Calculated properties

ZnInGaO4 (IGZO) (#160), As_In, ordered model, charge +2, no free-carrier scattering, 1e20 defects/cm³; HSE06 (partly with r²SCAN force constants) + T-matrix and Boltzmann transport (remark: the same calculation in r2SCAN missed its lab check on dopants that give free carriers; the defect's scattering is probably a little low; the real, disordered material conducts heat much less well); mean phonon-defect scattering rate τ⁻¹ at a frequency of 0.5 THz 0.028 ns⁻¹; mean phonon-defect scattering rate τ⁻¹ at a frequency of 1 THz 0.43 ns⁻¹; mean phonon-defect scattering rate τ⁻¹ at a frequency of 1.5 THz 2.1 ns⁻¹; mean phonon-defect scattering rate τ⁻¹ at a frequency of 2 THz 6.5 ns⁻¹
zinc-blende InP (F-43m), Ni on In's site, charge -1, 2 unpaired electrons, no free-carrier scattering, 1e20 defects/cm³; PBEsol (partly with r²SCAN force constants) + T-matrix and Boltzmann transport (remark: the same calculation in r2SCAN missed its lab check on dopants that give free carriers; the defect's scattering is probably a little low; leaves out scattering by the defect's spin or reorientation; from a small supercell, whose images affect the defect strongly; sensitive to a small gap between the defect's levels); mean phonon-defect scattering rate τ⁻¹ at a frequency of 0.5 THz 1.9 ns⁻¹; mean phonon-defect scattering rate τ⁻¹ at a frequency of 1 THz 140 ns⁻¹; mean phonon-defect scattering rate τ⁻¹ at a frequency of 1.5 THz 59 ns⁻¹; mean phonon-defect scattering rate τ⁻¹ at a frequency of 2 THz 69 ns⁻¹; mean phonon-defect scattering rate τ⁻¹ at a frequency of 3 THz 76 ns⁻¹
beta-gallium sesquioxide, Nb_Ga, octahedral Ga site, charge +1, 1 unpaired electron, no free-carrier scattering, 1e20 defects/cm³; HSE06 (partly with r²SCAN force constants) + T-matrix and Boltzmann transport (remark: the same calculation in r2SCAN missed its lab check on dopants that give free carriers; the defect's scattering is probably a little low; leaves out scattering by the defect's spin or reorientation); mean phonon-defect scattering rate τ⁻¹ at a frequency of 1.5 THz 0.59 ns⁻¹; mean phonon-defect scattering rate τ⁻¹ at a frequency of 2 THz 4.0 ns⁻¹; mean phonon-defect scattering rate τ⁻¹ at a frequency of 3 THz 47 ns⁻¹; mean phonon-defect scattering rate τ⁻¹ at a frequency of 4 THz 49 ns⁻¹; mean phonon-defect scattering rate τ⁻¹ at a frequency of 6 THz 28 ns⁻¹
wurtzite zinc monoxide (#186), Sb_Zn, charge +2, 1 unpaired electron, no free-carrier scattering, 1e20 defects/cm³; r²SCAN + T-matrix and Boltzmann transport (remark: this method missed its lab check on dopants that give free carriers; the defect's scattering is probably a little low; leaves out scattering by the defect's spin or reorientation); mean phonon-defect scattering rate τ⁻¹ at a frequency of 1.5 THz 220 ns⁻¹; mean phonon-defect scattering rate τ⁻¹ at a frequency of 2 THz 66 ns⁻¹; mean phonon-defect scattering rate τ⁻¹ at a frequency of 3 THz 70 ns⁻¹; mean phonon-defect scattering rate τ⁻¹ at a frequency of 4 THz 63 ns⁻¹
3C-carborundum, Pb_C, charge +3, 3 unpaired electrons, no free-carrier scattering, 1e20 defects/cm³; PBEsol (partly with r²SCAN force constants) + T-matrix and Boltzmann transport (remark: the same calculation in r2SCAN missed its lab check on dopants that give free carriers; the defect's scattering is probably a little low; leaves out scattering by the defect's spin or reorientation; from a small supercell, whose images affect the defect strongly); mean phonon-defect scattering rate τ⁻¹ at a frequency of 2 THz 97 ns⁻¹; mean phonon-defect scattering rate τ⁻¹ at a frequency of 3 THz 50 ns⁻¹; mean phonon-defect scattering rate τ⁻¹ at a frequency of 4 THz 24 ns⁻¹; mean phonon-defect scattering rate τ⁻¹ at a frequency of 6 THz 52 ns⁻¹; mean phonon-defect scattering rate τ⁻¹ at a frequency of 8 THz 160 ns⁻¹; mean phonon-defect scattering rate τ⁻¹ at a frequency of 12 THz 180 ns⁻¹